First-principles data

We ran r2SCAN on an In atom (with a share of the trapped electrons; neighbours O at 2.04 and 2.19 Å; nearest metal In at 2.86 Å; 1.75 Å from the defect) at an O vacancy (charge 0; the missing O was bonded to 2 In and 2 Zn; nearest metals In at 1.8 Å, In at 2.2 Å, Zn at 2.5 Å and Zn at 2.6 Å) in InGaZnO4 in a low-density amorphous state at 5.24 g/cm³ (remark: such values missed their lab check, which had only other elements; a learned potential made the glass; the sign means little, as η is near 1) and found that its ¹¹⁵In NQCC (C_Q) is -515 MHz and its electric-field-gradient (EFG) asymmetry η is 0.98.